DFT results

| compound | space group | system | theory | remark | substitution energy [eV] |
|---|---|---|---|---|---|
| Sr2AlNbO6 | Fm-3m | Ru substituting for Al, 1 in 4 | r²SCAN+D3(BJ)-ATM | - | 6.47 |
| InGa2As3 | P1 | lead substituting for indium, sublattice concentration 1/6 | r2SCAN | doubtful | 1.36 |
| Ca3SiO | Imma | platinum substituting for calcium (11-fold site), sublattice concentration 1/18 | vdW-DF3-opt2 | doubtful: it includes the strain energy of another functional's geometry | 1.35 |
| Sr3Bi2Se6 | R-3m | Ge substituting for Bi, 1 in 6 | r²SCAN+D3(BJ) | - | 1.30 |
| Ta3WS7Se | Cm | iodine substituting for sulfur (site 6 of 7), sublattice concentration 1/21 | rev-vdW-DF2 | doubtful: it includes the strain energy of another functional's geometry | 0.70 |
| SrLa5In4 | P4/mmm | Cd substituting for In (site 2 of 2), 1 in 16 | PBEsol | - | 0.42 |
| TaCo4Al3 | I4/mmm | gallium substituting for aluminum (site 2 of 2), sublattice concentration 1/12 | r2SCAN | - | 0.61 |
| Ga2Al4AsSb5 | P3m1 | silicon substituting for aluminum (site 2 of 4), sublattice concentration 1/16 | r2SCAN | - | 1.69 |
| bcc Au | - | substitutional zirconium, sublattice concentration 1/32 | HSE06 | doubtful: it includes the strain energy of another functional's geometry | -1.75 |
| ordered Sn0.75Ge0.25S0.25Se1.75 | P3m1 | tellurium substituting for selenium (site 7 of 7), sublattice concentration 1/28 | r²SCAN+D3(BJ) | - | 0.70 |
| Mg6LaCu2 | P4/mmm | Cd substituting for Mg (site 2 of 3), 1 in 24 | HSE06 | - | -0.32 |
| LaAuSi | P-6m2 | strontium substituting for lanthanum, sublattice concentration 1/8 | SOGGA | - | 0.74 |
| wurtz-kesterite Ag2FeSiS4 | - | indium substituting for silicon, sublattice concentration 1/4 | r2SCAN | - | 0.60 |
| Ti2Fe3Sb2 | R3m | arsenic substituting for antimony (13-fold site), sublattice concentration 1/8 | LDA | doubtful: it includes the strain energy of another functional's geometry | -0.73 |
| AgTaF6 | P4_2/mcm | bromine substituting for fluorine (site 1 of 2), sublattice concentration 1/24 | PBEsol | - | 2.53 |
| Ti2Ru3RhAl2 | Pmm2 | nickel substituting for ruthenium (next to 2 Al, 2 Rh, 4 Ru and 6 Ti), sublattice concentration 1/12 | PET-OMat-S (machine-learned potential) | - | 0.45 |
| YCuSi | P6_3/mmc | lanthanum substituting for yttrium, sublattice concentration 1/8 | MS1 | doubtful: it includes the strain energy of another functional's geometry | 0.37 |
| ordered PbSe0.5Te0.5 | Pmm2 | phosphorus substituting for selenium, sublattice concentration 1/8 | r2SCAN | - | 2.14 |
| WMoRuNi | Pmm2 | Ti substituting for Mo, 1 in 8 | r²SCAN+rVV10 | - | -0.82 |
| stishovite (SiO2) | P4_2/mnm | arsenic substituting for silicon, sublattice concentration 1/8 | MS-PBEl | doubtful: it includes the strain energy of another functional's geometry | 6.77 |
| Ga3Al4P2As5 | I-4m2 | zinc substituting for aluminum (next to 2 As and 2 P), sublattice concentration 1/8 | PET-OMat-S (machine-learned potential) | - | 1.02 |
| tetragonal WO3 | P4/ncc | iridium substituting for tungsten, sublattice concentration 1/8 | r2SCAN | - | 7.65 |
| Sc6RuTe2 | P31m | yttrium substituting for scandium (11-fold site), sublattice concentration 1/18 | PBEsol | - | -0.13 |
| BiTeSe4 | P-1 | tin substituting for bismuth, sublattice concentration 1/6 | MACE-MPA-0 (machine-learned potential) | doubtful: it includes the strain energy of another functional's geometry | -0.47 |
| InAl3B2P6 | P3m1 | Si substituting for Al (site 1 of 3), 1 in 9 | SCAN | doubtful: it includes the strain energy of another functional's geometry | 1.52 |
| La2AgF8 | C2/m | calcium substituting for lanthanum, sublattice concentration 1/6 | r²SCAN+SOC | doubtful: it includes the strain energy of another functional's geometry | 4.02 |
| Ta6Nb2CN3 | P2/m | Sb substituting for Nb, 1 in 4 | r²SCAN+SOC | doubtful: it includes the strain energy of another functional's geometry | 4.12 |
| SrMg2SnSi | I4mm | germanium substituting for tin, sublattice concentration 1/5 | AM05 | doubtful: it includes the strain energy of another functional's geometry | -0.12 |
| ordered TiPdIn0.5Ga0.5 | P-6m2 | manganese substituting for titanium, sublattice concentration 1/12 | PBEsol | doubtful | 1.20 |
| B6C | R-3m | germanium substituting for carbon, sublattice concentration 1/8 | PBEsol | - | 0.75 |
| HfSSe | P-1 | chlorine substituting for sulfur, sublattice concentration 1/12 | rev-vdW-DF2 | doubtful | -0.19 |
| HfNb2Al2 | P4/mbm | Hg substituting for Al, 1 in 12 | r²SCAN-L | doubtful: it includes the strain energy of another functional's geometry | 2.16 |